Simulation summary

When antifluorite Li$_2$S (110) (10.1 Å slab) is calculated with HSE06@PBE, the calculated band gap is 4.40 eV.
We ran HSE on ordered AlP$_{0.5}$As$_{0.5}$ (100) in Pca2$_1$, no. 29 (10.2 Å slab) and found that its calculated band gap is 2.00 eV.
When AgRaNaAs$_2$ in F222, no. 22 is calculated with HSE, the calculated band gap is 0.00 eV.
When SnRuLa (001) in C2/m, no. 12 (5.0 Å slab) is calculated with BLYP, the calculated band gap is 0.00 eV.
We ran HSE on the (001) surface of Ta10W in C2/m (12.3 Å film) and found that its calculated band gap is 0.00 eV.
We ran r²SCAN on a (100)-oriented film of In$_3$Pd$_2$ (~11 Å thick, outermost In replaced by Tl) and found that its calculated band gap is 0.00 eV.
When CrMgO$_3$ (10$\bar{1}$1) in R$\bar{3}$, no. 148 (8.2 Å slab) is calculated with HSEsol, the calculated band gap is 1.15 eV.
When ordered Cu$_2$Zn$_{0.5}$Cd$_{0.5}$AlTe$_4$ in Amm2, no. 38 is calculated with GGA-PBEsol, the calculated band gap is 0.00 eV.
We ran HSEsol on Bi$_3$Na$_4$Rb$_8$As in Imm2, no. 44 and found that its calculated band gap is 0.35 eV.
When Rh$_6$Sc$_2$B (111) in Fm$\bar{3}$m, no. 225 (4.6 Å slab) is calculated with r2SCAN+SOC, the calculated band gap is 0.00 eV.
We ran HSE on CrSb$_3$S$_8$ in R$\bar{3}$m, no. 166 and found that its calculated band gap is 0.00 eV.
When AuMg$_2$Sr in Cmcm, no. 63 is calculated with r2SCAN+SOC, the calculated band gap is 0.00 eV.
When AlGa$_2$NAs$_2$ (010) in Cm, no. 8 (5.6 Å slab) is calculated with HSE, the calculated band gap is 1.36 eV.
We ran GW (G0W0 from r2SCAN) on SnGa$_4$AlLa$_3$O$_{14}$ in P3, no. 143 and found that its calculated band gap is 5.69 eV.
We ran vdW-DF2 on AuK$_5$P$_2$ (11$\bar{2}$0) in R$\bar{3}$m, no. 166 (8.3 Å slab) and found that its calculated band gap is 0.00 eV.
We ran BLYP on PbCdCs$_2$O$_4$ in P2/m, no. 10 and found that its calculated band gap is 0.97 eV.
We ran rVV10 on a nanosheet of InSbTe$_3$ in Pnma, no. 62 (3-layer-thick film) and found that its calculated band gap is 0.41 eV.
When GaZr$_2$ (10$\bar{1}$0) in P6$_3$/mmc, no. 194 (12.5 Å slab) is calculated with HSE12s, the calculated band gap is 0.00 eV. Experimentally, bulk GaZr2 (C16, I4/mcm) has a band gap of 0 eV (a metal, no gap).
When Ba4SSe3 in R-3m is calculated with r2SCAN+D4, the calculated band gap is 2.38 eV.
We ran PBEsol0 on 3R-CuLaO$_2$ and found that its calculated band gap is 4.62 eV.
We ran r²SCAN on Ru$_5$Hf$_4$Y (110) in P4/mmm, no. 123 (4.6 Å slab) and found that its calculated band gap is 0.00 eV.
When ZrMnS$_3$ (100) in P2$_1$/m, no. 11 (13.9 Å slab) is calculated with optB86b-vdW, the calculated band gap is 0.00 eV.
We ran HSEsol on CuAuSrGe$_2$ in I$\bar{4}$m2, no. 119 and found that its calculated band gap is 0.00 eV.
When Co$_2$Ca$_2$SiN in Immm, no. 71 is calculated with r²SCAN, the calculated band gap is 0.00 eV.